P on the O site (P<sub>O</sub>) in UBa<sub>2</sub>Na<sub>2</sub>O<sub>2</sub>S<sub>4</sub> (space group P-1) (1 out of 6) was studied in DD-r2SCANH (remark: doubtful), where its calculated widest band gap in the vicinity of the Fermi level equals 1.907 eV.
Within SOGGA, a neutral Ta-site vacancy (V<sub>Ta</sub>) (8-fold site) in Ta<sub>5</sub>BGe<sub>3</sub> (space group P6<sub>3</sub>/mcm) (36-atom simulation cell, with respect to the elemental phases) (remark: doubtful: it includes the strain energy of another functional's geometry) is found to have a formation energy E<sub>f</sub> of 1.2 eV.
The (100) surface of NbTe4 (space group P4/mcc) (6.5 Å film) was studied in DFT (r2SCAN), where its average nearest-neighbor distance equals 2.853 Å, its slab thickness between the outermost nuclei equals 4.330 Å and its closest atom–atom distance equals 2.842 Å.
Within DFT (PBEsol), the (100) surface of Ga3Al2Sb5 (space group C2) (19.4 Å film) is found to have a surface formation energy of 0.7 J m⁻².
Within DFT (r2SCAN), Al substituting for Hg (site 2 of 4) in Hg7ZnTe8 (space group Amm2) (1 in 14) is found to have a ΔE<sub>sub</sub> of -0.2 eV.
A (001) slab of Sn<sub>2</sub>CuLi<sub>2</sub> (thickness t ≈ 10 Å) was studied in SCAN+rVV10, where its vacuum work function equals 3.9 eV.
Neutral antisite Ta on the In sublattice (Ta<sub>In</sub>) in In<sub>2</sub>NbTa<sub>2</sub>S<sub>6</sub> (space group C2) (33-atom simulation cell, with respect to the elemental phases) was studied in hybrid DFT (HSE06) (remark: doubtful: it includes the strain energy of another functional's geometry), where its formation energy E<sub>f</sub> equals 3.1 eV.
Within DFT (r2SCAN), LiBa4Ta3O12 (space group Im-3m) is found to have a calculated widest band gap in the vicinity of the Fermi level of 3.407 eV and a calculated energy separation between the highest filled and lowest empty states of 3.407 eV.
Within DFT (PBEsol), Cu<sub>2</sub>Pd<sub>10</sub>ReTi<sub>3</sub> (space group Pmmm) is found to have an enthalpy of formation of -0.3 eV/atom.
Within DFT (PBEsol), vanadium on the Ir site in rutile IrO<sub>2</sub> (1 out of 8) is found to have a N(E) within ~0.4 eV of E<sub>F</sub> of 0.454 states/eV per atom, a spin polarization ratio near the Fermi energy of 10.67 % and a maximum site-projected spin moment of 0.679 μ_B.
A neutral native B interstitial (B<sub>i</sub>) in Co<sub>6</sub>BSi<sub>2</sub> (space group P-62m) (27-atom simulation cell, with respect to the elemental phases) was studied in hybrid DFT (HSE06) (remark: doubtful: it includes the strain energy of another functional's geometry), where its formation energy E<sub>f</sub> equals 1.8 eV.
ZnAgAu<sub>2</sub> (space group R-3m) was studied in hybrid DFT (HSE06), where its calculated electronic band gap equals 0.0 eV.
Within hybrid DFT (HSE06), V<sub>2</sub>Ti<sub>2</sub>ZrN<sub>5</sub> (110) (space group I4/mmm) (8.5 Å thick film) is found to have a N(E) within ~0.2 eV of E<sub>F</sub> of 0.380 states/eV per atom.
Ni<sub>2</sub>RhSc<sub>3</sub> (110) (space group P4/mmm) (4.4 Å thick film) was studied in BEEF-vdW, where its vacuum work function equals 3.5 eV.
A neutral Ru vacancy (next to 2 Co, 4 Ge, 4 Ru and 4 Si) in Ru3Co3Ge2Si4 (space group Amm2) (36-atom cell) was studied in DFT (r2SCAN), where its mean outward displacement of first-shell atoms from the defect site equals -0.048 Å and its greatest distance moved by any host atom equals 0.177 Å.
A neutral Sr-site vacancy (V<sub>Sr</sub>) in AgPtSr<sub>4</sub> (space group P4/mmm) (calculated in a cell of 24 atoms) was studied in DFT (r2SCAN), where its N(E) within ~0.4 eV of E<sub>F</sub> equals 0.512 states/eV per atom.
A neutral O-site vacancy (V<sub>O</sub>) (site 5 of 5) in AgSe<sub>2</sub>O<sub>5</sub> (space group P-1) (calculated in a cell of 32 atoms) was studied in HSE06+D3(BJ) (remark: doubtful: the cells may be in different spin or electronic states, so their differences needn't come from the stated change), where its calculated widest band gap in the vicinity of the Fermi level equals 1.228 eV and its calculated energy separation between the highest filled and lowest empty states equals 0.912 eV.
Within DFT (PBEsol), RhNdSi<sub>3</sub> (space group I4mm) is found to have a V/N of 17 Å³/atom.
Within WC, SnSi<sub>4</sub>CGe<sub>4</sub> (space group P1) (remark: doubtful: it includes the strain energy of another functional's geometry) is found to have an enthalpy of formation of 0.1 eV/atom.
Within DFT (PBEsol), Co<sub>3</sub>Ir (11-20) (space group P-6m2) (6.4 Å thick film) is found to have a vacuum work function of 4.7 eV.
As on the O site (As<sub>O</sub>) (site 1 of 6) in Bi<sub>2</sub>S<sub>3</sub>O<sub>12</sub> (space group C2/c) (1 out of 24) was studied in DFT (PBEsol), where its calculated widest band gap in the vicinity of the Fermi level equals 1.678 eV and its calculated energy separation between the highest filled and lowest empty states equals 1.026 eV.
Within hybrid DFT (HSE06), the (001) surface of Rb2PdH2 (space group I4/mmm) (12.7 Å film) is found to have a slab thickness between the outermost nuclei of 9.972 Å and a closest atom–atom distance of 1.694 Å.
In<sub>3</sub>AuCa<sub>3</sub>Ge<sub>2</sub> (10-10) (space group P-62m) (19.0 Å thick film) was studied in hybrid DFT (HSE06) (remark: doubtful), where its vacuum work function equals 3.2 eV.
Within DFT (r2SCAN), In<sub>2</sub>Ti<sub>6</sub>N (space group Fm-3m) is found to have a V/N of 16 Å³/atom.
Within DFT (r2SCAN), Ga substituting for Zn in PbSn2ZnS4 (space group P1) (1 in 4) is found to have a lattice parameter along the a axis of 3.919 Å, a lattice constant b of 6.995 Å, a lattice parameter c of 8.032 Å, an average distance from the dopant site to its 4 nearest neighbors of 2.307 Å and a volume change per atom of 0.127 %.
Ga<sub>3</sub>Mn<sub>3</sub>Pt<sub>2</sub>PdBa<sub>3</sub> (space group Cm) was studied in DFT (PBEsol), where its magnetization M equals 0.8 μB per atom.
Within DFT (r2SCAN), a neutral Mo-on-Ir antisite in Mo2Ir3Rh3 (space group P-6m2) (24-atom cell) is found to have a N(E) within ~0.4 eV of E<sub>F</sub> of 0.653 states/eV per atom.
The (100) surface of MgAg2GeO4 (space group I-4) (10.0 Å film) was studied in DFT (LDA), where its electron affinity (EA) equals 5.7 eV.
Co2Os2Ga (space group Cm) was studied in DFT (LDA) (remark: doubtful: it includes the strain energy of another functional's geometry), where its enthalpy of mixing ΔH<sub>mix</sub> from the I4/m end members Os<sub>4</sub>Ga and Co<sub>4</sub>Ga equals -32.33 meV atom⁻¹.
Nb<sub>2</sub>Mg<sub>3</sub>O<sub>7</sub>F (space group Cm) (dopants far apart) was studied in PET-OMat-S+D3(BJ) (machine-learned potential) (remark: doubtful: the cells may differ in a second way, such as a distortion that only some of them made, so their differences needn't come from the stated change), where its pair interaction energy (negative = attractive) equals 1.831 eV.
IrBaO<sub>2</sub> (space group Cmcm) was studied in LAK, where its N(E) within ~0.4 eV of E<sub>F</sub> equals 0.321 states/eV per atom.
alpha-OsP<sub>4</sub> (010) (4.7 Å thick film) was studied in HISS, where its ionisation energy equals 6.0 eV.